Simulation summary

1. Li2AgUSe4 in P2/m, no. 10: r2SCAN electrons per atom (filled shells, Ag 4d) 9.8, band centre from the Fermi level (filled shells, Ag 4d) -3.69 eV, electrons per atom (filled shells, U 6d) 2.5, electrons per atom (filled shells, U 5f) 2.9, band centre from the Fermi level (filled shells, U 5f) -0.96 eV, electrons per atom (filled shells, Se 4p) 4.7
2. Ca2MnPt3Ge4 in P-4m2: r2SCAN electrons per atom (filled shells, Ge 4p) 3.2, band centre from the Fermi level (filled shells, Ge 4p) -3.56 eV
3. La10Ga3Sb3 in P-62m, no. 189: r2SCAN electrons per atom (filled shells, Ga 4p) 2.3, band centre from the Fermi level (filled shells, Ga 4p) -0.86 eV, electrons per atom (filled shells, Sb 5s) 1.5, band centre from the Fermi level (filled shells, Sb 5s) -9.32 eV, electrons per atom (filled shells, Sb 5p) 3.6, band centre from the Fermi level (filled shells, Sb 5p) -2.65 eV
4. SrMnF5 in C2/c, no. 15: r2SCAN+U electrons per atom (filled shells, Mn 3d) 4.8, band centre from the valence band top (filled shells, Mn 3d) -3.48 eV, electrons per atom (filled shells, F 2p) 5.7, band centre from the valence band top (filled shells, F 2p) -3.57 eV
5. Cu2PSe3 in Imm2, no. 44: r2SCAN electrons per atom (filled shells, Cu 3d) 9.8, band centre from the Fermi level (filled shells, Cu 3d) -1.98 eV, electrons per atom (filled shells, P 3p) 3.0, electrons per atom (filled shells, Se 4p) 4.5, band centre from the Fermi level (filled shells, Se 4p) -3.93 eV
6. Y3HfP4 in Cmmm, no. 65: r2SCAN electrons per atom (filled shells, Y 4d) 2.0, electrons per atom (filled shells, Hf 5d) 2.8, electrons per atom (filled shells, P 3p) 3.9, band centre from the Fermi level (filled shells, P 3p) -3.22 eV
7. Ba8RhPt3 in R-3m, no. 166: r2SCAN+rVV10 electrons per atom (filled shells, Ba 5p) 6.0, band centre from the Fermi level (filled shells, Ba 5p) -13.97 eV, electrons per atom (filled shells, Rh 4d) 9.1, band centre from the Fermi level (filled shells, Rh 4d) -1.60 eV, electrons per atom (filled shells, Pt 5d) 9.5, band centre from the Fermi level (filled shells, Pt 5d) -2.89 eV
8. FrK2Ag3Sb2 in R-3m, no. 166: r2SCAN+rVV10 electrons per atom (filled shells, K 3p) 6.0, band centre from the valence band top (filled shells, K 3p) -14.41 eV, electrons per atom (filled shells, Ag 4d) 9.9, band centre from the valence band top (filled shells, Ag 4d) -3.92 eV, electrons per atom (filled shells, Sb 5s) 1.7, band centre from the valence band top (filled shells, Sb 5s) -8.30 eV
9. ordered AgAlTe0.5S1.5 in C2, no. 5: r2SCAN electrons per atom (filled shells, Ag 4d) 9.9, band centre from the valence band top (filled shells, Ag 4d) -2.93 eV, electrons per atom (filled shells, Al 3p) 1.7, electrons per atom (filled shells, Te 5s) 1.7, band centre from the valence band top (filled shells, Te 5s) -10.73 eV, electrons per atom (filled shells, Te 5p) 4.6
10. Ca2Zn3Ga4Si in P-4m2, no. 115: r2SCAN electrons per atom (filled shells, Zn 3d) 9.9, band centre from the Fermi level (filled shells, Zn 3d) -7.79 eV, electrons per atom (filled shells, Ga 4s) 1.4, band centre from the Fermi level (filled shells, Ga 4s) -6.64 eV, electrons per atom (filled shells, Ga 4p) 2.9, band centre from the Fermi level (filled shells, Ga 4p) -3.18 eV
11. HfPd14Al in P4/mmm, no. 123: r2SCAN electrons per atom (filled shells, Hf 5d) 2.6, band centre from the Fermi level (filled shells, Hf 5d) -3.39 eV, electrons per atom (filled shells, Pd 4d) 9.3, band centre from the Fermi level (filled shells, Pd 4d) -2.66 eV, electrons per atom (filled shells, Al 3p) 2.0, band centre from the Fermi level (filled shells, Al 3p) -3.92 eV
12. Tl3Ba2NpS6 in C2/m, no. 12: r2SCAN+rVV10 electrons per atom (filled shells, Tl 6s) 1.9, band centre from the valence band top (filled shells, Tl 6s) -4.23 eV, electrons per atom (filled shells, Tl 6p) 1.0, electrons per atom (filled shells, Ba 5p) 6.0, band centre from the valence band top (filled shells, Ba 5p) -12.44 eV, electrons per atom (filled shells, Np 6d) 2.6
13. Pr5Zr3Ni16As12 in P-62m, no. 189: r2SCAN electrons per atom (filled shells, As 4s) 1.5, band centre from the Fermi level (filled shells, As 4s) -12.19 eV, electrons per atom (filled shells, As 4p) 3.8, band centre from the Fermi level (filled shells, As 4p) -4.49 eV
14. RbSrMgI5 in C2/c, no. 15: r2SCAN+rVV10 electrons per atom (filled shells, Rb 4p) 6.0, band centre from the valence band top (filled shells, Rb 4p) -9.76 eV, electrons per atom (filled shells, I 5p) 5.7, band centre from the valence band top (filled shells, I 5p) -1.03 eV
15. Ti2Pd2Sn in R-3m: r2SCAN electrons per atom (filled shells, Ti 3d) 2.8, band centre from the Fermi level (filled shells, Ti 3d) -1.81 eV, electrons per atom (filled shells, Pd 4d) 9.3, band centre from the Fermi level (filled shells, Pd 4d) -3.64 eV, electrons per atom (filled shells, Sn 5s) 1.3, band centre from the Fermi level (filled shells, Sn 5s) -8.38 eV
16. C8H6O5Zn in C2/c, no. 15: r2SCAN+rVV10 electrons per atom (filled shells, Zn 3d) 9.9, band centre from the valence band top (filled shells, Zn 3d) -4.19 eV, electrons per atom (filled shells, H 1s) 0.6, band centre from the valence band top (filled shells, H 1s) -5.69 eV, electrons per atom (filled shells, C 2p) 2.6, band centre from the valence band top (filled shells, C 2p) -4.48 eV